According to DFT (PBEsol), Zn6SeTe5 (space group Cm, no. 8) has a theoretical largest energy gap near the Fermi level of 0.914 eV and a theoretical HOMO-LUMO gap of 0.914 eV. According to r2SCAN meta-GGA, Cl replacing S (Cl_S) in AgCu2TiS4 (space group I-42m, no. 121) (1 of 16 replaced) has a length of lattice vector a of 5.464 Å, a unit-cell edge length c of 10.70 Å, an average nearest-neighbor distance at the 4-coordinate dopant site of 2.805 Å and a relative change in volume per atom of 1.290 %. According to PET-OMat-S (machine-learned potential), Ta replacing W (Ta_W) in Nb5WC3 (space group P3m1, no. 156) (1 of 4 replaced) has a ΔE_sub of -0.90 eV. According to DFT (PBEsol), a thin film exposing the (110) face of MnPd4Cu4 (around 11 Å in thickness, indices relative to the ordered structure's axes, outermost Cu exchanged for Au) has a total magnetic moment per atom of 0.48 Bohr magnetons per atom. According to DFT (PBEsol), the (100) surface plane of FrLiHgSe2 (space group I-4m2, no. 119) (film thickness 4.4 Å) has an ionization potential (IP) of 4.81 eV. At the DFT (PBEsol) level, vanadium replacing Ga in hexagonal InGaO3 (space group P63/mmc, no. 194) (1 of 6 replaced) shows a ΔE_sub of -0.09 eV. At the r2SCAN meta-GGA level, the (110) surface plane of Ta2AuAl (space group P4mm, no. 99) (film thickness 6.0 Å) (remark: doubtful) shows an average DOS within approximately ±0.2 eV of the Fermi level of 0.601 states/eV per atom. At the r2SCAN meta-GGA level, neutral interstitial Ta (Ta_i) in Ta3TiC2Sn2 (space group P3m1, no. 156) (32-site supercell, all Δμ = 0 relative to the elemental phases) shows a ΔE_f of 6.84 eV. According to r2SCAN meta-GGA, Nb replacing Hf (Nb_Hf) (site 1 of 3) in ScHf5C6 (space group C2/m, no. 12) (1 of 20 replaced) has a length of lattice vector a of 5.679 Å, a length of lattice vector b of 9.826 Å, a unit-cell edge length c of 5.679 Å, an average nearest-neighbor distance at the 6-coordinate dopant site of 2.272 Å and a relative change in volume per atom of -0.522 %. According to r2SCAN meta-GGA, a neutral Hf vacancy (site 2 of 3) in Hf5In3 (space group Cmmm) (32-atom cell) has an average nearest-neighbor outward relaxation at the defect site of -0.037 Å and a maximum host-atom displacement of 0.108 Å. According to SOGGA, the (11-20) surface plane of Mg2CdHgTe4 (space group P3m1, no. 156) (film thickness 11.4 Å) has a theoretical band-gap energy of 1.38 eV. At the r2SCAN meta-GGA level, Ga substituting for Si (next to 1 Hf, 3 Ni, 1 Si and 4 Zr) in Hf2ZrNi2Si3 (space group C2/m) (16.7% Ga) shows a length of lattice vector a of 9.801 Å, a length of lattice vector b of 3.862 Å, a unit-cell edge length c of 13.02 Å, an average nearest-neighbor distance at the 9-coordinate dopant site of 2.670 Å and a relative change in volume per atom of 1.207 %. At the HSE06 hybrid DFT level, Zr3TiPt4Pd8 (space group I4/mmm, no. 139) (remark: doubtful: the average over energy may be far from the value at the Fermi level itself, and can even change the other way) shows an average DOS within approximately ±0.4 eV of the Fermi level of 0.329 states/eV per atom. In experiments on undoped Bi2Se3 (phase not stated), the band gap is 0.3 eV (bulk, approximate). At the r2SCAN meta-GGA level, a neutral Cu interstitial defect (Cu_i) in Bi2Se3 (space group P-1, no. 2) (cell size N_atoms = 30) shows a theoretical largest energy gap near the Fermi level of 1.035 eV and a theoretical HOMO-LUMO gap of 0.000 eV. According to HSE06 hybrid DFT, BaPtN (space group P42/mmc, no. 131) has an average DOS within approximately ±0.4 eV of the Fermi level of 0.239 states/eV per atom. According to BLYP, a neutral missing Zn atom (v_Zn) (site 3 of 3) in La2CuZn4Al3 (space group P-4m2, no. 115) (30-site supercell, all Δμ = 0 relative to the elemental phases) (remark: doubtful: it includes the strain energy of another functional's geometry) has a ΔE_f of 1.18 eV. At the DFT (PBEsol) level, the (010) surface plane of YIr2B2 (space group Fddd, no. 70) (film thickness 4.6 Å) shows a surface energy of 2.11 J m-2. At the r2SCAN meta-GGA level, Zr replacing Cr (Zr_Cr) in L12 CrPt3 (space group Pm-3m, no. 221) (1 of 8 replaced) shows a ΔE_sub of -3.01 eV. According to r2SCAN meta-GGA, Zr replacing Ta (Zr_Ta) in CrB-type TaB (1 of 14 replaced) has a ΔE_sub of 0.29 eV. At the HSE06 hybrid DFT level, the (110) surface plane of Pd3AuZn4 (space group P4/mmm, no. 123) (film thickness 4.1 Å) (remark: doubtful: it includes the strain energy of another functional's geometry) shows a surface energy of 1.19 J m-2. At the vdW-DF-cx level, a neutral missing Pt atom (v_Pt) in FeIr6Pt (space group P4/mmm, no. 123) (cell size N_atoms = 32) shows an average DOS within approximately ±0.4 eV of the Fermi level of 1.205 states/eV per atom, a spin polarisation near the Fermi level of 11.75 % and a maximum spin magnetic moment on a single atom of 2.335 μ_B. At the r2SCAN meta-GGA level, the (0001) surface plane of MgAg3 (space group P63/mmc, no. 194) (film thickness 4.7 Å) shows an average DOS within approximately ±0.2 eV of the Fermi level of 0.336 states/eV per atom. According to optB86b-vdW, Ti6ZnTe2 (space group P-62m, no. 189) has an average DOS within approximately ±0.2 eV of the Fermi level of 0.839 states/eV per atom. According to r²SCAN+SOC, neutral Ca on the Sr site (Ca_Sr) in SrCa2Ir (space group Cmcm, no. 63) (24-site supercell, all Δμ = 0 relative to the elemental phases) (remark: doubtful: it includes the strain energy of another functional's geometry) has a ΔE_f of -0.11 eV. At the HSE06 hybrid DFT level, the (100) surface plane of Zn3S2Te (space group Imm2, no. 44) (film thickness 9.9 Å) shows an ionization potential (IP) of 6.32 eV. According to DFT (PBEsol), HfLiAu3Hg (space group Cm, no. 8) has an average DOS within approximately ±0.4 eV of the Fermi level of 0.363 states/eV per atom, a Hill-averaged shear modulus G_H of 29.95 GPa, an isotropic Young's modulus in the Voigt–Reuss–Hill (VRH) scheme of 81.99 GPa, a maximum zone-centre vibrational frequency of the computational cell of 391.6 cm-1, a Poisson's ratio from the Hill-averaged bulk and shear moduli of 0.369 and a polycrystalline longitudinal elastic wave velocity v_l of 3.074 km s⁻¹. According to HSE06 hybrid DFT, Sc4InSeS2 (space group P2/m) has an average DOS within approximately ±0.4 eV of the Fermi level of 0.362 states/eV per atom. At the r²SCAN+D4 level, a neutral H interstitial defect (H_i) in CaZn (space group Cmcm, no. 63) (24-atom host supercell, Ca-rich regime) shows a ΔE_f of -0.46 eV. At the DFT (PBEsol) level, Zn3HgSe4 (space group Cm, no. 8) shows a conduction-band effective mass of 0.05 m0. At the DFT (PBEsol) level, the (100) surface plane of SrRu2SiP (space group I4mm, no. 107) (film thickness 4.1 Å) shows a work function Φ of 3.83 eV. According to WC, the (10-10) surface plane of BaTlSb (space group P63mc, no. 186) (film thickness 8.4 Å) (remark: doubtful: it includes the strain energy of another functional's geometry) has a surface energy of 0.74 J m-2. At the r2SCAN meta-GGA level, Fe4Ru8MgInGa2 (space group I4/mmm, no. 139) shows an average DOS within approximately ±0.4 eV of the Fermi level of 0.782 states/eV per atom, a spin polarisation near the Fermi level of 50.98 % and a maximum spin magnetic moment on a single atom of 3.080 μ_B.